[G0W0@r2SCAN] rhombohedral antimony telluride, structure from r2SCAN with the rVV10 vdW correction: calculated bandgap energy = 0.5 eV; vs lab value: band gap 0.3 eV (rhombohedral)